Calculated properties

B1WC gives Ag4Ge2S4TeSe in Cm (remark: doubtful: it includes the strain energy of another functional's geometry) an energy of mixing ΔE_mix (reference states: Ag2GeS2Se and Ag2GeS2Te, both in space group Cmc21) of 3.368 meV atom⁻¹.